At the r²SCAN level, ThCuNO (P4/nmm) shows an onset energy of strong light absorption (abs. coeff. 10/μm) of 2.701 eV, an optical reflectance for 589 nm light of 27.64 %, a refractive index at 589 nm of 3.197, a 589 nm extinction coefficient of 0.239, a refractive index at 193 nm of 2.188 and a 193 nm extinction coefficient of 1.982. According to HSE06, GeO (P4/nmm) has an onset energy of strong light absorption (abs. coeff. 10/μm) of 3.363 eV, an optical reflectance for 589 nm light of 20.03 %, a refractive index at 589 nm of 2.620, a 589 nm extinction coefficient of 0.000, a refractive index at 193 nm of 2.476 and a 193 nm extinction coefficient of 1.076. When GeO (amorphous) is measured, the refractive index is 1.78. According to LAK, BaGeAs2O8 (C2/m) has an onset energy of strong light absorption (abs. coeff. 10/μm) of 5.268 eV, an optical reflectance for 589 nm light of 8.297 %, a refractive index at 589 nm of 1.809, a 589 nm extinction coefficient of 0.000, a refractive index at 193 nm of 2.128 and a 193 nm extinction coefficient of 0.402. According to r²SCAN+D3(BJ), Sb₂STe₂ (P2/m) (+2% [010] uniaxial strain) has an onset energy of strong light absorption (abs. coeff. 10/μm) of 0.945 eV, an optical reflectance for 589 nm light of 62.73 %, a refractive index at 589 nm of 5.176, a 589 nm extinction coefficient of 4.173, a refractive index at 193 nm of 0.972 and a 193 nm extinction coefficient of 1.480. According to rev-vdW-DF2, orthorhombic mercury(II) oxide (-0.8% [010] uniaxial strain) has an onset energy of strong light absorption (abs. coeff. 10/μm) of 2.451 eV, an optical reflectance for 589 nm light of 23.93 %, a refractive index at 589 nm of 2.890, a 589 nm extinction coefficient of 0.254, a refractive index at 193 nm of 2.040 and a 193 nm extinction coefficient of 1.214. Experimentally, unstrained HgO (Pnma) has a refractive index of 2.5 (293 K). At the PBEsol level, Sr₂SnO₄ (strontium orthostannate) (P4₂/ncm) (ε = +1% along [001], all other strain components zero) shows an onset energy of strong light absorption (abs. coeff. 10/μm) of 3.970 eV, an optical reflectance for 589 nm light of 12.66 %, a refractive index at 589 nm of 2.105, a 589 nm extinction coefficient of 0.000, a refractive index at 193 nm of 2.255 and a 193 nm extinction coefficient of 0.946. At the PBEsol level, BiInO3 (Pna21) (+1.5% biaxial strain in the (100) plane) shows an onset energy of strong light absorption (abs. coeff. 10/μm) of 3.032 eV, an optical reflectance for 589 nm light of 21.85 %, a refractive index at 589 nm of 2.756, a 589 nm extinction coefficient of 0.000, a refractive index at 193 nm of 1.926 and a 193 nm extinction coefficient of 1.578. At the r²SCAN level, SiC2N4 (Pn-3m) (+1.2% biaxial strain in the (111) plane) shows an onset energy of strong light absorption (abs. coeff. 10/μm) of 4.917 eV, an optical reflectance for 589 nm light of 6.680 %, a refractive index at 589 nm of 1.697, a 589 nm extinction coefficient of 0.000, a refractive index at 193 nm of 1.682 and a 193 nm extinction coefficient of 1.241.